scalar-relativistic CCSD(T) predicts that a pair of neutral Ne and Co atoms in vacuum (lowest electronic state obtained, classical binary collision, repulsive part of the potential only, energy in the centre-of-mass frame) (remark: not checked against measurements; less sure, as one determinant describes the pair poorly) has a momentum-transfer cross section (at 100 eV) of 2.53 Å², a momentum-transfer cross section (at 300 eV) of 1.41 Å², a momentum-transfer cross section (at 1000 eV) of 0.668 Å² and a momentum-transfer cross section (at 3000 eV) of 0.308 Å².
scalar-relativistic LDA gives a pair of neutral He and F atoms in vacuum (lowest electronic state obtained, classical binary collision, repulsive part of the potential only, energy in the centre-of-mass frame) (remark: not checked against measurements) a momentum-transfer cross section (at 100 eV) of 0.587 Å², a momentum-transfer cross section (at 300 eV) of 0.271 Å², a momentum-transfer cross section (at 1000 eV) of 0.0910 Å² and a momentum-transfer cross section (at 3000 eV) of 0.0245 Å².
scalar-relativistic LDA gives an isolated pair of neutral O and V atoms (lowest electronic state found, classical scattering by the repulsive part of the potential, by centre-of-mass energy) (remark: not checked against measurements) a momentum-transfer cross section (at 100 eV) of 1.92 Å², a momentum-transfer cross section (at 300 eV) of 1.17 Å², a momentum-transfer cross section (at 1000 eV) of 0.573 Å² and a momentum-transfer cross section (at 3000 eV) of 0.237 Å².
scalar-relativistic PBE0 predicts that a pair of neutral Co and As atoms in vacuum (lowest electronic state obtained, classical binary collision, repulsive part of the potential only, energy in the centre-of-mass frame) (remark: not checked against measurements) has a momentum-transfer cross section (at 100 eV) of 3.59 Å², a momentum-transfer cross section (at 300 eV) of 2.29 Å², a momentum-transfer cross section (at 1000 eV) of 1.23 Å² and a momentum-transfer cross section (at 3000 eV) of 0.618 Å².
scalar-relativistic PBE0 gives a pair of neutral Si and Mo atoms in vacuum (lowest electronic state obtained, classical binary collision, repulsive part of the potential only, energy in the centre-of-mass frame) (remark: not checked against measurements) a momentum-transfer cross section (at 100 eV) of 3.75 Å², a momentum-transfer cross section (at 300 eV) of 2.25 Å², a momentum-transfer cross section (at 1000 eV) of 1.10 Å² and a momentum-transfer cross section (at 3000 eV) of 0.525 Å².
scalar-relativistic CCSD(T) predicts that a pair of neutral O and Pd atoms in vacuum (lowest electronic state obtained, classical binary collision, repulsive part of the potential only, energy in the centre-of-mass frame) (remark: not checked against measurements) has a momentum-transfer cross section (at 100 eV) of 2.63 Å², a momentum-transfer cross section (at 300 eV) of 1.59 Å² and a momentum-transfer cross section (at 1000 eV) of 0.827 Å².
scalar-relativistic Hartree-Fock predicts that a pair of neutral He and Cu atoms in vacuum (lowest electronic state obtained, classical binary collision, repulsive part of the potential only, energy in the centre-of-mass frame) (remark: not checked against measurements) has a momentum-transfer cross section (at 100 eV) of 1.15 Å², a momentum-transfer cross section (at 300 eV) of 0.555 Å², a momentum-transfer cross section (at 1000 eV) of 0.224 Å² and a momentum-transfer cross section (at 3000 eV) of 0.0810 Å².
scalar-relativistic LDA gives an isolated pair of neutral Ar and Hf atoms (lowest electronic state found, classical scattering by the repulsive part of the potential, by centre-of-mass energy) (remark: not checked against measurements) a momentum-transfer cross section (at 100 eV) of 4.25 Å², a momentum-transfer cross section (at 300 eV) of 2.57 Å², a momentum-transfer cross section (at 1000 eV) of 1.37 Å² and a momentum-transfer cross section (at 3000 eV) of 0.710 Å².
scalar-relativistic PBE0 gives an isolated pair of neutral Li and Ne atoms (lowest electronic state found, classical scattering by the repulsive part of the potential, by centre-of-mass energy) (remark: not checked against measurements) a momentum-transfer cross section (at 100 eV) of 1.17 Å², a momentum-transfer cross section (at 300 eV) of 0.466 Å², a momentum-transfer cross section (at 1000 eV) of 0.150 Å² and a momentum-transfer cross section (at 3000 eV) of 0.0455 Å².
scalar-relativistic PBE0 gives a pair of neutral H and Ge atoms in vacuum (lowest electronic state obtained, classical binary collision, repulsive part of the potential only, energy in the centre-of-mass frame) (remark: not checked against measurements) a momentum-transfer cross section (at 100 eV) of 0.847 Å², a momentum-transfer cross section (at 300 eV) of 0.369 Å², a momentum-transfer cross section (at 1000 eV) of 0.132 Å² and a momentum-transfer cross section (at 3000 eV) of 0.0414 Å².
scalar-relativistic MP2 gives a pair of neutral Zr and Pb atoms in vacuum (lowest electronic state obtained, classical binary collision, repulsive part of the potential only, energy in the centre-of-mass frame) (remark: not checked against measurements; less sure, as one determinant describes the pair poorly) a momentum-transfer cross section (at 100 eV) of 5.75 Å², a momentum-transfer cross section (at 300 eV) of 3.65 Å², a momentum-transfer cross section (at 1000 eV) of 2.08 Å² and a momentum-transfer cross section (at 3000 eV) of 1.15 Å².
scalar-relativistic LDA predicts that a pair of neutral Na and Mg atoms in vacuum (lowest electronic state obtained, classical binary collision, repulsive part of the potential only, energy in the centre-of-mass frame) (remark: not checked against measurements) has a momentum-transfer cross section (at 100 eV) of 2.29 Å², a momentum-transfer cross section (at 300 eV) of 1.25 Å², a momentum-transfer cross section (at 1000 eV) of 0.495 Å² and a momentum-transfer cross section (at 3000 eV) of 0.198 Å².
scalar-relativistic LDA gives a pair of neutral Co and Y atoms in vacuum (lowest electronic state obtained, classical binary collision, repulsive part of the potential only, energy in the centre-of-mass frame) (remark: not checked against measurements) a momentum-transfer cross section (at 100 eV) of 3.51 Å², a momentum-transfer cross section (at 300 eV) of 2.31 Å², a momentum-transfer cross section (at 1000 eV) of 1.34 Å² and a momentum-transfer cross section (at 3000 eV) of 0.698 Å².
scalar-relativistic CCSD(T) predicts that a pair of neutral Na and S atoms in vacuum (lowest electronic state obtained, classical binary collision, repulsive part of the potential only, energy in the centre-of-mass frame) (remark: not checked against measurements) has a momentum-transfer cross section (at 100 eV) of 2.45 Å², a momentum-transfer cross section (at 300 eV) of 1.36 Å², a momentum-transfer cross section (at 1000 eV) of 0.622 Å² and a momentum-transfer cross section (at 3000 eV) of 0.245 Å².
scalar-relativistic r2SCAN gives a pair of neutral Na and In atoms in vacuum (lowest electronic state obtained, classical binary collision, repulsive part of the potential only, energy in the centre-of-mass frame) (remark: not checked against measurements) a momentum-transfer cross section (at 100 eV) of 3.59 Å², a momentum-transfer cross section (at 300 eV) of 2.15 Å², a momentum-transfer cross section (at 1000 eV) of 1.05 Å² and a momentum-transfer cross section (at 3000 eV) of 0.496 Å².
scalar-relativistic MP2 predicts that a pair of neutral Nb and Sn atoms in vacuum (lowest electronic state obtained, classical binary collision, repulsive part of the potential only, energy in the centre-of-mass frame) (remark: not checked against measurements) has a momentum-transfer cross section (at 100 eV) of 5.33 Å².
scalar-relativistic CCSD(T) gives a pair of neutral Nb and Cd atoms in vacuum (lowest electronic state obtained, classical binary collision, repulsive part of the potential only, energy in the centre-of-mass frame) (remark: not checked against measurements; less sure, as one determinant describes the pair poorly) a momentum-transfer cross section (at 100 eV) of 5.08 Å², a momentum-transfer cross section (at 300 eV) of 3.19 Å², a momentum-transfer cross section (at 1000 eV) of 1.83 Å² and a momentum-transfer cross section (at 3000 eV) of 0.984 Å².
scalar-relativistic r2SCAN gives a pair of neutral N and Sn atoms in vacuum (lowest electronic state obtained, classical binary collision, repulsive part of the potential only, energy in the centre-of-mass frame) (remark: not checked against measurements) a momentum-transfer cross section (at 100 eV) of 2.93 Å², a momentum-transfer cross section (at 300 eV) of 1.69 Å², a momentum-transfer cross section (at 1000 eV) of 0.829 Å² and a momentum-transfer cross section (at 3000 eV) of 0.369 Å².
scalar-relativistic CCSD(T) predicts that a pair of neutral Pd and Pt atoms in vacuum (lowest electronic state obtained, classical binary collision, repulsive part of the potential only, energy in the centre-of-mass frame) (remark: not checked against measurements) has a momentum-transfer cross section (at 100 eV) of 5.26 Å².
scalar-relativistic ωB97M-V predicts that a pair of neutral Rh and W atoms in vacuum (lowest electronic state obtained, classical binary collision, repulsive part of the potential only, energy in the centre-of-mass frame) (remark: not checked against measurements) has a momentum-transfer cross section (at 100 eV) of 4.75 Å², a momentum-transfer cross section (at 300 eV) of 3.25 Å², a momentum-transfer cross section (at 1000 eV) of 1.95 Å² and a momentum-transfer cross section (at 3000 eV) of 1.11 Å².
scalar-relativistic LDA predicts that an isolated pair of neutral Cr and Lu atoms (lowest electronic state found, classical scattering by the repulsive part of the potential, by centre-of-mass energy) (remark: not checked against measurements) has a momentum-transfer cross section (at 100 eV) of 3.81 Å², a momentum-transfer cross section (at 300 eV) of 2.50 Å², a momentum-transfer cross section (at 1000 eV) of 1.46 Å² and a momentum-transfer cross section (at 3000 eV) of 0.797 Å².
scalar-relativistic PBE0 predicts that an isolated pair of neutral Sr and Bi atoms (lowest electronic state found, classical scattering by the repulsive part of the potential, by centre-of-mass energy) (remark: not checked against measurements) has a momentum-transfer cross section (at 100 eV) of 5.96 Å², a momentum-transfer cross section (at 300 eV) of 3.70 Å², a momentum-transfer cross section (at 1000 eV) of 2.07 Å² and a momentum-transfer cross section (at 3000 eV) of 1.13 Å².
scalar-relativistic r2SCAN gives a pair of neutral Sr and Mo atoms in vacuum (lowest electronic state obtained, classical binary collision, repulsive part of the potential only, energy in the centre-of-mass frame) (remark: not checked against measurements) a momentum-transfer cross section (at 100 eV) of 4.80 Å², a momentum-transfer cross section (at 300 eV) of 3.07 Å², a momentum-transfer cross section (at 1000 eV) of 1.67 Å² and a momentum-transfer cross section (at 3000 eV) of 0.866 Å².
scalar-relativistic LDA gives an isolated pair of neutral Rb and In atoms (lowest electronic state found, classical scattering by the repulsive part of the potential, by centre-of-mass energy) (remark: not checked against measurements) a momentum-transfer cross section (at 100 eV) of 5.13 Å², a momentum-transfer cross section (at 300 eV) of 3.18 Å², a momentum-transfer cross section (at 1000 eV) of 1.78 Å² and a momentum-transfer cross section (at 3000 eV) of 0.934 Å².